Calculations on monolayer SnGeSSe adopting the SnS structure, with Ge and Se located above Sn and S (optimized from a polar starting geometry) with HSE06 on r²SCAN+rVV10 geometries (remark: not checked against measurements) yield an in-plane electric polarisation (P_2D) of 419 pC/m, an electrostatic potential jump across the slab, top minus bottom vacuum of -0.451 V and a mean effective charge of a metal cation over its polar off-centre shift of 4.5 e.
With HSE06 on r²SCAN+rVV10 geometries, we obtain for monolayer PbSnSSe adopting the SnS structure, with Sn and Se located above Pb and S (optimized from a polar starting geometry) (remark: not checked against measurements) an in-plane electric polarisation (P_2D) of 157 pC/m, an electrostatic potential jump across the slab, top minus bottom vacuum of -0.794 V and a mean effective charge of a metal cation over its polar off-centre shift of 4.8 e.